Computed values

[vdW-DF2] Cr2Ti3C2N3 (I4mm, No. 107), at a pressure of 12 GPa: net spin moment = 0.4 μB/atom
[hybrid DFT (HSE06)] TiCd2O4 (P4322, No. 95), at the lattice parameters of Zn2TiO4: theoretical direct band gap = 3.734 eV
[r²SCAN+D3(BJ)] C6H6In2F2S4 (P-1, No. 2), at a pressure of 1 GPa: theoretical energy band gap = 3.3 eV
[PBEsol+DMFT] V2NbTaO6 (R3, No. 146): largest lasting magnetic moment of any d shell in the paramagnetic regime = 2.133 μ_B, maximum instantaneous local moment of a d shell = 2.455 μ_B